Calculated properties

According to PBE, Zr7C3N4 (C2/m) (+1.6% biaxial strain in the (001) plane, other dimensions held) has an electronic DOS in a window of about ±0.4 eV centered on the Fermi energy of 0.278 states/eV per atom, an energy difference ΔE with respect to the unstrained lattice of 10.93 meV per atom and an average in-plane stress (tensile positive) of 8.621 GPa.
According to PBEsol, HfZr2NbO8 (#115) (uniaxial strain ε = +2% along [100]) (remark: doubtful) has an electronic DOS in a window of about ±0.4 eV centered on the Fermi energy of 0.252 states/eV per atom.
According to GFN1-xTB (tight binding), TaW2MoS8 (#25) has an electronic DOS in a window of about ±0.4 eV centered on the Fermi energy of 0.280 states/eV per atom.
According to revPBE, NbTi3O8 (C2/m) (+1.5% biaxial strain in the (001) plane) (remark: doubtful) has an electronic DOS in a window of about ±0.4 eV centered on the Fermi energy of 0.376 states/eV per atom and an electron spin polarization in an energy window around E_F of 14.95 %.
According to revPBE, Sn2GeSiTe8 (#111) has an electronic DOS in a window of about ±0.4 eV centered on the Fermi energy of 0.607 states/eV per atom.
According to WC, WTi2SiO8 (Pm) has an electronic DOS in a window of about ±0.4 eV centered on the Fermi energy of 0.335 states/eV per atom.
According to PBE, Ag2PbTe3 (#9) has an electronic DOS in a window of about ±0.4 eV centered on the Fermi energy of 0.485 states/eV per atom.
According to PBE, lautite (CuAsS) (#62) (+2% biaxial strain parallel to (001)) has an electronic DOS in a window of about ±0.4 eV centered on the Fermi energy of 0.114 states/eV per atom, an energy difference ΔE with respect to the unstrained lattice of 3.879 meV per atom and an average in-plane stress (tensile positive) of 1.617 GPa.
At the PBE level, NaLiTi4O8 (#216) shows an electronic DOS in a window of about ±0.4 eV centered on the Fermi energy of 0.350 states/eV per atom, an electron spin polarization in an energy window around E_F of 5.51 % and a maximum atom-resolved spin moment of 0.076 μ_B.
At the PBE level, Fe2CoPd (#99) (constrained to the Fe2CoNi lattice) shows an electronic DOS in a window of about ±0.4 eV centered on the Fermi energy of 0.974 states/eV per atom, an electron spin polarization in an energy window around E_F of -64.00 % and a maximum atom-resolved spin moment of 2.894 μ_B.
At the WC level, HfNb2N3 (#12) shows an electronic DOS in a window of about ±0.4 eV centered on the Fermi energy of 0.319 states/eV per atom.
At the LDA level, HfZrTiN3 (P3m1) (-0.8% biaxial strain in the (0001) plane) shows an electronic DOS in a window of about ±0.4 eV centered on the Fermi energy of 0.331 states/eV per atom, an energy difference ΔE with respect to the unstrained lattice of 2.386 meV per atom and an average in-plane stress (tensile positive) of -4.277 GPa.